| Compound | Space group | Case | Method | Remark | Substitution energy [eV] |
|---|---|---|---|---|---|
| Co2AlSi2 | P-3m1 | Sb(Si) center, on 1 of 18 sublattice sites | r2SCAN | - | 1.72 |
| Pt5Au | P4/mmm | Al(Pt) center (site 3 of 3), on 1 of 20 sublattice sites | HSE06 | - | -3.44 |
| Sn5Ge5Si2 | P3m1 | P(Ge) center (site 1 of 5), on 1 of 15 sublattice sites | HSE06 | doubtful: it includes the strain energy of another functional's geometry | 0.54 |
| Fe4IrCoSi2 | P-4m2 | Al substituting for Si, 1 in 8 | HSE06 | doubtful: it includes the strain energy of another functional's geometry | -0.05 |
| Cu3Au-type Pt3Sn | - | Ni(Sn) center, on 1 of 8 sublattice sites | HSE06 | doubtful | 1.92 |
| AsNbO4 | P-1 | Sn(As) center, on 1 of 6 sublattice sites | HSE06 | doubtful: it includes the strain energy of another functional's geometry | 1.12 |
| orthorhombic AgCNS | Pnnm | Ti substituting for Ag, 1 in 8 | PET-OMat-S (machine-learned potential) | - | -0.88 |
| Al4PAs3 | P-4m2 | Cd(Al) center (next to 4 As), on 1 of 16 sublattice sites | mBEEF | doubtful: it includes the strain energy of another functional's geometry | 1.92 |
| chalcopyrite cadmium silicon arsenide | - | Sb(Cd) center, on 1 of 8 sublattice sites | r2SCAN | - | 2.54 |
| SrCaAg2 | P4/mmm | Sc(Sr) center, on 1 of 8 sublattice sites | PBEsol | - | 0.37 |
| BaNi3 | P63/mmc | Sr(Ba) center, on 1 of 8 sublattice sites | r2SCAN | - | -0.04 |
| MgSnSi2O7 | C2 | Al(Si) center, on 1 of 6 sublattice sites | MACE-MPA-0+D3(BJ) (machine-learned potential) | - | 1.31 |
| dinickel germanide | P-62m | Zn(Ge) center (site 1 of 2), on 1 of 9 sublattice sites | SCAN+rVV10 | doubtful: it includes the strain energy of another functional's geometry | 1.21 |
| chalcopyrite silver indium sulfide | - | As(In) center, on 1 of 10 sublattice sites | r2SCAN+rVV10 | - | 2.65 |
| wurtzite ZnS | P63mc | Ta substituting for Zn, 1 in 18 | r2SCAN+rVV10 | - | 3.49 |
| CaAgRhH6 | F-43m | Ni(Rh) center, on 1 of 4 sublattice sites | PBEsol | - | 1.78 |
| Ti2MoGe2Si4 | C222 | Sn(Ge) center, on 1 of 8 sublattice sites | r2SCAN | - | 1.10 |
| CuSnBi | F-43m | Sb substituting for Sn, 1 in 8 | r2SCAN+SOC | - | 0.19 |
| Au2Cu3 | P4/m | Ag(Au) center, on 1 of 12 sublattice sites | HSE06 | - | 0.31 |
| Hg5ZnS6 | P3m1 | Ag(Hg) center (site 2 of 5), on 1 of 20 sublattice sites | r2SCAN | - | 0.70 |
| Hf2Zr2S5Te3 | - | Cl(S) center (site 3 of 5) in a sheet, on 1 of 15 sublattice sites | r2SCAN | - | -0.31 |
| LiRaAgAs2 | I-4m2 | Sb(As) center, on 1 of 10 sublattice sites | r2SCAN+SOC | doubtful: it includes the strain energy of another functional's geometry | 0.19 |
| Ni2GaO4 | I41/amd | Co(Ni) center, on 1 of 8 sublattice sites | r2SCAN | doubtful | -0.79 |
| Rh3AuZn4 | Pmmm | Al(Zn) center (next to 4 Au and 4 Rh), on 1 of 16 sublattice sites | MACE-MPA-0 (machine-learned potential) | - | -1.09 |